| crystal | space group | theory | real part of the dielectric function at 633 nm | imaginary part of the dielectric function at 633 nm |
|---|---|---|---|---|
| Sc6Co2Si | Immm, no. 71 | DFT-r2SCAN | 1.4 | 22 |
| PtAu2Zn8 | C2/m, no. 12 | DFT-r2SCAN | -17 | 14 |
| Ag2Au4Sn3 | C2/m | DFT-r2SCAN | -14 | 19 |
| CaMnCuAs2 | I-4m2 | DFT-r2SCAN | 5.1 | 8.1 |
| Ba2CmReO6 | Fm-3m, no. 225 | DFT-r2SCAN | 5.0 | 1.5 |
| SrLa5In6 | Immm | DFT-r2SCAN | -4.6 | 25 |
| MgZrSb2 | P-3m1, no. 164 | r²SCAN+rVV10 | 3.7 | 9.3 |
| Ca3Ag4Si4 | Immm, no. 71 | DFT-r2SCAN | -1.7 | 9.2 |
| BaSrGe3 | Cmmm, no. 65 | DFT-r2SCAN | 6.2 | 11 |
| Cu4Si | Imma, no. 74 | DFT-r2SCAN | -7.0 | 15 |
| TbCuAs2 | P4/nmm, no. 129 | DFT-r2SCAN | 2.3 | 12 |
| Nb7Fe3B8 | P6/mmm | DFT-r2SCAN | 3.6 | 22 |